Computed values

crystal, theory, remark, result
O vacancy occupied by a single H atom in amorphous In-Sn-Zn-O (In:Sn:Zn = 3:1:2), DD-PBE0, a learned potential made the glass; not checked against measurements, "standard deviation over sites of the reaction energy per H of filling the vacancy from H2 gas (charge 0 when empty and +1 when filled, Fermi level at the conduction band minimum) 0.38 eV; standard deviation over sites of the reaction energy per H of filling the vacancy from H2 gas (charge +2 when empty and +1 when filled, Fermi level at the conduction band minimum) 0.40 eV"
"O vacancy with two H inside, in amorphous InGaZnO (cation ratio In:Ga:Zn = 4:1:1)", HSE06 (relaxed in HSE06), a learned potential made the glass; not checked against measurements, "standard deviation over sites of the reaction energy per H of filling the vacancy from H2 gas (charge +2 when empty and 0 when filled, Fermi level at the conduction band minimum) 0.33 eV"